At the DFT-r2SCAN level, CNORb (Pnma) shows a net spin moment of 0.00 μ_B/atom. At the DFT-PBEsol level, inverse perovskite InNSc3 shows a bulk resistivity at room temperature of 19.6 μΩ·cm. According to r²SCAN+rVV10, calcium hafnium tantalum nitride (Ca5Hf2Ta2N8) (P-3m1) has a ΔE_f of -1.56 eV per atom. At the DFT-r2SCAN level, TlCl (Fm-3m) shows a hole effective mass in the heaviest direction of 0.512 m_0, a vertical energy spacing from the valence band edge to the next band below of 1.80 eV, an averaged effective mass of the heavier carrier type (electron or hole) of 0.51 m_0 and an electron–hole mass asymmetry (larger mean mass divided by smaller) of 1.39. In the lab, TlCl (CsCl structure, Pm-3m) shows a hole mass of 0.58 m_e (along parallel, polaron mass, X point). According to DFT-r2SCAN, intermetallic BaMgIn3 (I-4m2) has a solar absorptance of a flat surface of 43 %, a quasi-static Q_LSPR (−ε_1/ε_2) at 250 nm of 1.39, a reflectivity at 250 nm of 65 %, a visible light transmittance of a film 10 nm thick of 20 %, a 250 nm reflectivity contrast between light polarizations of 16 points and a middle principal plasma frequency normalised by the highest of 1. According to r²SCAN+rVV10, zinc indium gallium selenide (ZnInGaSe4) (I-4) has a static dielectric constant of 10.2. According to DFT-r2SCAN, intermetallic Na3Au (P6_3/mcm) has a cell volume per atom of 31.3 A^3/atom. According to optB86b-vdW, tantalum tungsten telluride (TaWTe) (P4/nmm) has a calculated VBM–CBM gap of 0.00 eV.